Simulation summary

HfSn4Se10 in P-3m1, +1% biaxial strain in the (0001) plane, other dimensions held
functional: DFT (LDA)
hole mass (harmonic mean over directions): 0.701 m_e

monoclinic Cs₂Sn₂O₅ in C2/m, monoclinic
functional: mBJ
remark: doubtful
hole mass (harmonic mean over directions): 7.180 m_e